[r²SCAN] B on an interstitial site of the Al-terminated θ-CuAl2(001) / Ta-terminated WC-type TaN(0001) coincidence interface, A = 1.08 nm² per solute, coincidence lattice of 3:15 surface meshes, azimuthal rotation 15°, TaN strained by 0.1% and -3.7% (remark: not checked against measurements; an idealized interface, with no sites tried inside the TaN; the fracture surfaces are metastable; may depend strongly on the coverage; the host has moments that may be an artifact; the conductor would break within itself first): surface segregation energy of an interstitial solute from bulk CuAl2 onto the CuAl2 fracture surface (< 0 when bound) = -1.15 eV